| formula | symmetry | theory | result |
|---|---|---|---|
| In3HfO6 | R-3 | DFT (r2SCAN) | relative spread of the superconducting gap Δ_k across the Fermi surface in r2SCAN 16 %; intrinsic coherence length ξ_0 from r²SCAN 66 nm; London magnetic penetration depth of the defect-free crystal from r2SCAN 113 nm; r2SCAN product λ⟨ω²⟩ of EPC constant and mean square phonon frequency 640 meV²; electron-phonon-coupling-weighted log-average phonon energy 22.9 meV |
| triclinic Mg2In6Sn | P-1 | DFT (r2SCAN) | relative spread of the superconducting gap Δ_k across the Fermi surface in r2SCAN 31 %; intrinsic coherence length ξ_0 from r²SCAN 174 nm; London magnetic penetration depth of the defect-free crystal from r2SCAN 44 nm; r2SCAN product λ⟨ω²⟩ of EPC constant and mean square phonon frequency 76 meV²; Allen-Dynes logarithmic average frequency ω_ln calculated with the r2SCAN functional 5.3 meV |
| orthorhombic ScZr2N3 | Immm | DFT (r2SCAN) | relative spread of the superconducting gap Δ_k across the Fermi surface in r2SCAN 46 %; intrinsic coherence length ξ_0 from r²SCAN 281 nm; clean-limit London penetration depth 35 nm; r2SCAN product λ⟨ω²⟩ of EPC constant and mean square phonon frequency 995 meV²; Allen-Dynes logarithmic average frequency ω_ln calculated with the r2SCAN functional 36.7 meV |
| cubic CaSmGa4 | F-43m | DFT (r2SCAN) | relative spread of the superconducting gap Δ_k across the Fermi surface in r2SCAN 26 %; intrinsic coherence length ξ_0 from r²SCAN 336 nm; London magnetic penetration depth of the defect-free crystal from r2SCAN 55 nm; r2SCAN product λ⟨ω²⟩ of EPC constant and mean square phonon frequency 116 meV²; Allen-Dynes logarithmic average frequency ω_ln calculated with the r2SCAN functional 12.9 meV |
| Ni2TaAl | Fm-3m | DFT (r2SCAN) | relative spread of the superconducting gap Δ_k across the Fermi surface in r2SCAN 36 %; intrinsic coherence length ξ_0 from r²SCAN 71 nm; London magnetic penetration depth of the defect-free crystal from r2SCAN 64 nm; λ_ep⟨(ħω)²⟩ 124.8 meV²; Allen-Dynes logarithmic average frequency ω_ln calculated with the r2SCAN functional 8.6 meV |
| Nd3B2N3 | Cmmm | DFT (r2SCAN) | relative spread of the superconducting gap Δ_k across the Fermi surface in r2SCAN 77 %; intrinsic coherence length ξ_0 from r²SCAN 47 nm; London magnetic penetration depth of the defect-free crystal from r2SCAN 70 nm; r2SCAN product λ⟨ω²⟩ of EPC constant and mean square phonon frequency 1416 meV²; Allen-Dynes logarithmic average frequency ω_ln calculated with the r2SCAN functional 27.4 meV; J_d (clean limit) 44 MA/cm² |
| tetragonal ordered Hf0.8Zr0.2N | I4/m | DFT (r2SCAN) | relative spread of the superconducting gap Δ_k across the Fermi surface in r2SCAN 50 %; intrinsic coherence length ξ_0 from r²SCAN 64 nm; London magnetic penetration depth of the defect-free crystal from r2SCAN 33 nm; r2SCAN product λ⟨ω²⟩ of EPC constant and mean square phonon frequency 1122 meV²; electron-phonon-coupling-weighted log-average phonon energy 24.0 meV |
| cubic platinum | Fm-3m | DFT (r2SCAN) | relative spread of the superconducting gap Δ_k across the Fermi surface in r2SCAN 66 %; intrinsic coherence length ξ_0 from r²SCAN 240 nm; London magnetic penetration depth of the defect-free crystal from r2SCAN 28 nm; λ_ep⟨(ħω)²⟩ 82.2 meV²; Allen-Dynes logarithmic average frequency ω_ln calculated with the r2SCAN functional 9.6 meV |